Computed values

## bismuth indate in Pnma
DFT-PBE results
formation energy per atom: -1.33 eV atom⁻¹

## MoSi$_{4}$W in Cmmm
DFT-PBEsol results
formation energy per atom: -0.53 eV atom⁻¹

## CrMo$_{2}$N$_{6}$W$_{3}$ in R3
DFT-PBE results
remark: doubtful: it includes the strain energy of another functional's geometry
formation energy per atom: -0.49 eV atom⁻¹

## wurtzite indium arsenide in P6$_{3}$mc
DFT-PBE results
remark: doubtful: it includes the strain energy of another functional's geometry
formation energy per atom: -0.23 eV atom⁻¹
experiment: InAs (F-43m): formation enthalpy = -58.6 kJ/mol (298 K)